Calculated properties

With DFT (r2SCAN), we obtain for the cesium thallium scandium fluoride Cs₂TlSc₃F₁₂ (R3̄m) a shortest Sc–F bond length of 1.96 Å, a shortest Tl–F bond length of 2.80 Å and a shortest Cs–F bond length of 2.94 Å. With DFT (r2SCAN), we obtain for the copper indium vanadium sulfide CuInV₄S₈ (I4̄m2) a maximum local spin magnetic moment μ_spin within a sphere of 1.70 Bohr magnetons and a stabilization energy of the best altermagnetic state over the best competing magnetic state of -20 meV per magnetic atom. With r2SCAN+rVV10 shifted to the HSE06 gap, we obtain for K3NaZr2Te6 (C2/m) a refractive index n (λ → ∞) of 2.80, an electronic part of the relative permittivity (εel) of 7.85, an index of refraction at 589 nm of 3.56, a long-wavelength refractive-index anisotropy of 0.320, a double refraction for 589 nm light of 0.270 and a direct absorption onset at α = 1 μm⁻¹ of 1.85 eV. Calculations on intermetallic Sc₄MgRh₂ (R3̄m) with DFT (r2SCAN) yield a Vzz(Mg) of 0.62 ×10²¹ V/m², a Mg-site field-gradient asymmetry parameter of 0.00, a magnitude of e²qQ/h at the Mg site of 2.97 MHz, a highest Mg NQR frequency of 0.890 MHz, a Vzz(Rh) of 17.2 ×10²¹ V/m² and a Rh-site field-gradient asymmetry parameter of 0.00. With DFT (r2SCAN), we obtain for RbBiBe2F8 (R32) an average volume per atom of 15 A^3/atom. With r2SCAN+rVV10 shifted to the HSE06 gap, we obtain for C₃H₇NO₂S (P2₁/c) a direct absorption onset at α = 1 μm⁻¹ of 5.67 eV, a calculated onset energy in excess of the band gap Eg of 0.15 eV, a direct absorption onset at α = 10 μm⁻¹ of 6.29 eV, a direct absorption coefficient at 589 nm of 0.00 per μm and a theoretical maximum power conversion efficiency of a 0.5 μm thick solar cell from direct absorption of 0.0 %. With DFT (r2SCAN), we obtain for intermetallic RhAu₂Zn₃ (P4/mmm) (remark: metallic, and in good metals electrons carry most of the heat) a carrier thermal conductivity at room temperature according to the Wiedemann–Franz law of 82 W/(m·K), a K/G of 3.69, a speed of longitudinal sound waves of 3.96 km s⁻¹, a vt of 1.77 km s⁻¹, an average elastic wave velocity vm of 2.00 km s⁻¹, a T_Debye of 242 K and an amorphous limit of the lattice thermal conductivity of 0.69 W/(m·K). With r2SCAN+rVV10, we obtain for C13H14BClN4O4 (P-1) a density of states effective mass for electrons of 4.9 mₑ, a CB effective density of states at room temperature of 2.7e+20 per cm³, an energy separation to the next conduction band of 0.06 eV, a valence-band hole effective mass of 18 mₑ, a valence band DOS mass of 11 mₑ and an effective DOS Nv (T = 300 K) of 9.1e+20 per cm³.